Calculated properties

Sc4AsP3 (space group Cmmm) was studied in r2SCAN, where its superconducting temperature at other mu star (0.10) equals 0.00 K and its superconducting temperature at other mu star (0.16) equals 0.00 K.
TiGa2 (space group I4_1/amd) was studied in r2SCAN, where its superconducting temperature at other mu star (0.10) equals 0.00 K and its superconducting temperature at other mu star (0.16) equals 0.00 K.
Pt5PbSi (space group P4/mmm) was studied in PBEsol + SOC, where its superconducting temperature at other mu star (0.10) equals 0.00 K and its superconducting temperature at other mu star (0.16) equals 0.00 K.
Nb3Ga2 (space group P4/mbm) was studied in r2SCAN, where its superconducting temperature at other mu star (0.10) equals 0.00 K and its superconducting temperature at other mu star (0.16) equals 0.00 K.
Within r2SCAN, BaAl2Si2 (space group I4/mmm) is found to have a superconducting temperature at other mu star (0.10) of 0.00 K and a superconducting temperature at other mu star (0.16) of 0.00 K.
Within r2SCAN, Pd5TlAs (space group P4/mmm) is found to have a superconducting temperature at other mu star (0.10) of 0.00 K and a superconducting temperature at other mu star (0.16) of 0.00 K.
Within r2SCAN, LaRu2P2 (space group I4/mmm) is found to have a superconducting temperature at other mu star (0.10) of 4.5 K and a superconducting temperature at other mu star (0.16) of 2.2 K.
Within r2SCAN, Ti8CN7 (space group Fm-3m) is found to have a superconducting temperature at other mu star (0.10) of 10 K and a superconducting temperature at other mu star (0.16) of 4.9 K.